| Compound | Space group | System | Functional | Remark | net magnetic moment μ [μB per atom] | experiment |
|---|---|---|---|---|---|---|
| Ni9Al2Ge | P-3m1 | (0001) surface, 12.2 Å film | PBEsol | doubtful | 0.00 | - |
| hcp Ni | - | - | LDA | - | 0.66 | Ni (Fm-3m): saturation moment per atom 0.6 μB (bulk value) |
| CdMn₄S₈Zn | F-43m | - | PBEsol | - | 0.59 | - |
| RuNbO4 | F222 | - | HSE03 | - | 0.17 | - |
| CoF₄Li(0 1 0) slab | P2₁/c | 9.6 Å thick film | r²SCAN+rVV10 | not the ground state | 0.67 | - |
| Co₂La₂O₃Se₂ | I4/mmm | - | HSEsol | not the ground state | 0.67 | - |
| B2 AlFe(1 1 0) slab | - | 10.2 Å thick film | LDA | - | 0.60 | - |
| CrCuSe₂(11-20) slab | R3m | 3.7 Å thick film | PBEsol | - | 0.75 | - |
| BrCl₃Ga₂Ni₂S₄ | - | 2D form | HSE06 | doubtful: a missing or small moment may come from starting with too little spin, or none | 0.00 | - |
| Br₂Ni | R-3m | 2D form, 1L | LDA (VWN) | - | 0.67 | - |
| Fe4Co | I4/mmm | (001) surface, 7.1 Å film | PBE | - | 2.55 | - |
| MnRbSb(1 0 0) slab | P4/nmm | 9.2 Å thick film | PBEsol | not the ground state | 1.30 | - |